Computed values

Compound  Space group  Method  Remark  Energy of mixing ΔE_mix (reference states: CaTiO3 and SrTiO3, both in space group I4/mcm) [meV per atom]
SrCaTi2O6  I-42m  HSEsol  doubtful: it includes the strain energy of another functional's geometry  7.932